Calculated properties

mBEEF gives a neutral W vacancy (next to 3 Hf, 12 V and 1 W) in HfV8W3 in P3m1 (36-atom cell, from the pure elements) (remark: doubtful: it includes the strain energy of another functional's geometry) a defect formation energy of 5.8 eV.

r2SCAN+D3(BJ)-ATM gives a neutral Ga-on-Al antisite (next to 2 As and 2 P) in Al2Ga2P3As in Pm, #6 (32-atom cell, from the pure elements) a defect formation energy of 0.4 eV.

PET-OMat-S (machine-learned potential) predicts that a neutral Se vacancy (site 1 of 3) in HfBa2Se4 in P2_1/m, #11 (28-atom cell, from the pure elements) has a defect formation energy of 4.3 eV.

SevenNet-0 (machine-learned potential) predicts that a neutral Te-on-In antisite (site 2 of 7) in GaIn7Te3Se5 in P3m1, #156 (48-atom cell, from the pure elements) (remark: doubtful: it includes the strain energy of another functional's geometry) has a defect formation energy of 1.1 eV.

HSE06 gives a neutral Y vacancy in Ga3NiY3Si2 in P31m, #157 (27-atom cell, from the pure elements) (remark: doubtful: it includes the strain energy of another functional's geometry) a defect formation energy of 3.3 eV.

r2SCAN gives a neutral Se-on-Cu antisite in In2CuS2Se2 in C2, #5 (35-atom cell, from the pure elements) a defect formation energy of 1.5 eV.

r2SCAN predicts that a neutral Na-on-Tl antisite (next to 5 K, 1 Na and 6 Tl) in Tl13Na3K8 in R-3m, #166 (24-atom cell, from the pure elements) has a defect formation energy of 0.7 eV.

SevenNet-l3i5 (machine-learned potential) predicts that a neutral Ti vacancy (site 1 of 2) in Ti4CaO8 in R-3m, #166 (26-atom cell, from the pure elements) has a defect formation energy of 6.6 eV.